[DFT-HSE06] O vacancy decorated with 2 H atoms near the (001) interface of monoclinic HfO2 on amorphous SiO2, 0.7 Å into the monoclinic HfO2 from interface 1 (remark: one site in one model; this method missed its lab check): isotropic 177Hf hyperfine parameter at the most spin-polarized atom in charge state -1 = 23.3 MHz